Formula & Symmetry & Functional & Result \\
\hline
CdAsO₂Cl & P2₁/m & r²SCAN+rVV10 & ΔE_f -1.4 eV per atom \\
Pb₃(AsO₄)₂ (lead(II) arsenate) & R3̄m & DD-RSH-CAM with spin-orbit coupling & calculated bandgap difference (lowest direct − fundamental, DD-RSH-CAM) 0.15 eV \\
HfPt5Si & P4/mmm & r²SCAN & ρ_calc 17.75 g/cc; formation energy with respect to competing phases -28 meV/atom; atomization energy per atom 6.67 eV per atom; D(E_F) 0.15 per eV per atom \\
Cu₂Al₂TeS₃ & C2 & r²SCAN+rVV10 & ρ_calc 4.18 g/cc; formation energy with respect to competing phases 45 meV/atom; atomization energy per atom 4.21 eV per atom \\